DFT results

v2-sregTM predicts that a neutral interstitial xenon atom in tetragonal SrPdGe3 (space group No. 107) (25-site supercell) has an electronic density of states near the Fermi level (within about 0.4 eV) of 0.309 states/eV per atom.

WC predicts that Ag substituting for Au in V5Au (space group Cmmm) (1 in 4) has an electronic density of states near the Fermi level (within about 0.4 eV) of 1.042 states/eV per atom.